DFT results

Compound	Space group	System	Method	Remark	Equilibrium activation energy for diffusion by the V vacancy mechanism, relative to its most stable site (V-rich limit) [eV]	Equilibrium activation energy for diffusion by the V vacancy mechanism, relative to its most stable site (N-rich limit) [eV]
VN	P-6m2	Ir solute, element-rich limits at μi = μi(pure element) or where a vacancy formation energy reaches zero, other compounds neglected	PBEsol on r²SCAN geometries	the same calculation in r2SCAN missed its lab check	7.19	4.43